At the HSE06 hybrid DFT level, Cs2HgS (space group Fm-3m) shows a computed band gap of 2.50 eV.